First-principles data

NaGaSSe (I212121, orthorhombic) by SevenNet-0 (machine-learned potential) (remark: without LO-TO splitting) -> highest zone-center phonon 316 cm-1
Hg4ZnSe2Te3 (R3m, rhombohedral), (11-20) biaxial strain, ε = -2% by Stillinger-Weber (force field) (remark: without LO-TO splitting) -> highest zone-center phonon 295 cm-1